Simulation summary

| crystal | case | functional | remark | +6/+4 trap level above the valence band edge of amorphous In₂O₃ [eV] |
|---|---|---|---|---|
| substitutional N on an O site with added F near the amorphous HfO₂/amorphous In₂O₃ interface | 2.3 Å into the amorphous In2O3 from interface 1 | HSE06 | one site in one model; includes a wider rearrangement of the stack; an unsure charge correction; this method missed its lab check | 1.03 |